Simulation summary

At the TM level, a CdSn5Se6(010) slab (space group C2/m) (film 12.5 angstroms in thickness) shows a conduction band minimum below the vacuum level of 3.81 eV.

At the DFT-HSE06 level, a Mg2CdSe2Te(100) slab (space group Cmc2_1) (film 19.6 angstroms in thickness) shows a conduction band minimum below the vacuum level of 3.39 eV.

At the EV93 level, a 2D form of BaSbSe2F (space group P2_1/c) (1-layer) shows a conduction band minimum below the vacuum level of 3.53 eV.

At the HSEsol level, a TiO2(001) slab (space group Pnma) (film 13.6 angstroms in thickness) shows a conduction band minimum below the vacuum level of 3.60 eV. As measured, TiO2 (phase not stated) has an electron affinity of 3.9 eV.

According to DFT-r2SCAN, an YAgS2(100) slab (space group C2) (film 10.0 angstroms in thickness) has a conduction band minimum below the vacuum level of 4.03 eV.

According to MS-B86bl, the (100) surface of Ga2Al3As3Sb2 (space group Imm2) (8.3 Å film) has a conduction band minimum below the vacuum level of 3.95 eV.

According to DFT-r2SCAN, the (100) surface of AgAlS2 (space group Pna21) (13.2 Å film) has a conduction band minimum below the vacuum level of 3.94 eV.

According to DFT-HSE06, a beta-SrHN(010) slab (film 9.7 angstroms in thickness) has a conduction band minimum below the vacuum level of 1.35 eV.

At the MS1 level, a Ba2ThAg2Se5(010) slab (space group C2/m) (film 8.7 angstroms in thickness) shows a conduction band minimum below the vacuum level of 3.02 eV.

At the DFT-HSE06 level, the (11-20) surface of AlBiS2 (space group R-3m) (10.5 Å film) shows a conduction band minimum below the vacuum level of 4.50 eV.

According to DFT-PBEsol, the (010) surface of Sr2AlGeP (space group P21/m) (16.9 Å film) has a conduction band minimum below the vacuum level of 3.00 eV.

According to r²SCAN+rVV10, a Mn2ZrWO8(010) slab (space group Cmmm) (film 10.5 angstroms in thickness) (remark: not the ground state) has a conduction band minimum below the vacuum level of 5.69 eV.

At the DFT-r2SCAN level, a MgCd4S5(11-20) slab (space group R3m) (film 4.1 angstroms in thickness) shows a conduction band minimum below the vacuum level of 3.61 eV.

At the DFT-HSE06 level, a (100) slab of BaAl2S4 (≈8-Å-thick layer with the outermost S substituted by Te, indices in the ordered crystal's lattice basis) shows a conduction band minimum below the vacuum level of 2.93 eV.

At the mBEEF level, a 2D form of ZrTiSe4 (space group C2/m) (2-layer) shows a conduction band minimum below the vacuum level of 5.61 eV.

At the DFT-r2SCAN level, a scheelite-type BaMoO4(001) slab (film 12.6 angstroms in thickness) shows a conduction band minimum below the vacuum level of 2.75 eV.

According to r²SCAN+D3(BJ), the (001) surface of Cs2IrOCl5 (space group Cmcm) (17.3 Å film) has a conduction band minimum below the vacuum level of 5.02 eV.

At the HSEsol level, a BiF2Cl(001) slab (space group Cmcm) (film 14.3 angstroms in thickness) shows a conduction band minimum below the vacuum level of 4.49 eV.

According to MGGAC, a RbKS(010) slab (space group Pnma) (film 9.9 angstroms in thickness) has a conduction band minimum below the vacuum level of 0.65 eV.

At the r²SCAN+D3(BJ)-ATM level, a Ca2BiF(110) slab (space group P2_1/c) (film 10.6 angstroms in thickness) shows a conduction band minimum below the vacuum level of 2.80 eV.

At the DFT-HSE06 level, a Rb2PoBr6(111) slab (space group Fm-3m) (film 12.5 angstroms in thickness) shows a conduction band minimum below the vacuum level of 3.55 eV.

At the HISS+SOC level, a Cs4ZnAs2(11-20) slab (space group R-3m) (film 6.2 angstroms in thickness) shows a conduction band minimum below the vacuum level of 0.97 eV.

According to DFT-PBEsol, a K2PbSnAs2(11-20) slab (space group P3m1) (film 4.2 angstroms in thickness) has a conduction band minimum below the vacuum level of 2.62 eV.

At the DFT-r2SCAN level, a BeCdSe2(010) slab (space group Pmc2_1) (film 7.0 angstroms in thickness) shows a conduction band minimum below the vacuum level of 3.36 eV.